HSE06+D3 gives LuHI$_{2}$ (No. 194) (-0.8% uniaxial deformation along [11$\bar{2}$0]) (remark: doubtful: the cell may not be fully relaxed) a volume of 26.1 Å³ per atom.